trigonal Tl₂CaO₂ [P3̄m1, trigonal] by r²SCAN -> effective mass of electrons 0.82 m0
cubic Cs₂CdVBr₆ [Fm3̄m, cubic] by r2SCAN+U+rVV10 -> effective mass of electrons 0.31 m0
tetragonal CsRbPb₂Br₆ [I4̄2m, tetragonal] by r2SCAN+rVV10 -> effective mass of electrons 0.26 m0
Rb3VO4 [I-42m] by r²SCAN -> effective mass of electrons 0.87 m0
β-silicon nitride by r²SCAN -> effective mass of electrons 0.50 m0; vs observed: Si3N4 (amorphous): electron mass = 0.5 m_e (film, approximate value)
cubic cadmium peroxide by r²SCAN -> effective mass of electrons 2.51 m0
rhombohedral K₂Sn₂O₃ [R3̄m, rhombohedral] by r²SCAN -> effective mass of electrons 0.89 m0
orthorhombic indium oxyiodide [Pmmn, orthorhombic] by r2SCAN+rVV10 -> effective mass of electrons 0.24 m0
cubic PtGeTe [P2₁3, cubic] by r2SCAN+D4 -> effective mass of electrons 0.97 m0
cubic Ca₃AsBr₃ [Pm3̄m, cubic] by HSE06 with spin-orbit coupling where it matters -> effective mass of electrons 0.48 m0
defect chalcopyrite mercury gallium selenide [I4̄, tetragonal] by r²SCAN -> effective mass of electrons 0.15 m0
orthorhombic LaSnI₅ [Cmcm, orthorhombic] by r2SCAN+rVV10 -> effective mass of electrons 0.33 m0
monoclinic KAg₃Se₂ [C2/m, monoclinic] by r2SCAN+rVV10 -> effective mass of electrons 0.16 m0
trigonal HfSb₂Se₅ [P3̄m1, trigonal] by r2SCAN+D4 -> effective mass of electrons 0.64 m0
monoclinic LiBiI₄ [P2/c, monoclinic] by r2SCAN+rVV10 -> effective mass of electrons 0.70 m0
K2MgTa2O7 [R-3m] by r²SCAN -> effective mass of electrons 0.65 m0